First-principles data

formula  space group  system  functional  result
LiZnSeH  R3̄m  -  mBJ  calculated smallest direct gap 3.812 eV
AuAg8  I4/mmm  +1.5% biaxial strain in the (001) plane  r2SCAN meta-GGA  density of states within about 0.2 eV of the Fermi level 0.255 states/eV per atom; energy relative to the unstrained cell 1.965 meV/atom; mean in-plane stress, positive in tension 1.194 GPa
SrLaCu₂Ge₁₂  I4/mmm  +1% biaxial strain in the (100) plane, other dimensions held  r2SCAN meta-GGA  density of states within about 0.4 eV of the Fermi level 0.387 states/eV per atom; energy relative to the unstrained cell 1.052 meV/atom; mean in-plane stress, positive in tension 1.139 GPa
post-perovskite MgGeO3  Cmcm  -1% biaxial strain in the (001) plane  r2SCAN meta-GGA  longest distance from Ge to its first shell of neighbours 1.905 Å; strain normal to the (001) plane 0.437 %